Calculated properties

1. hexagonal AuV2C (space group P63/mmc): DFT (r2SCAN) compression modulus 203 GPa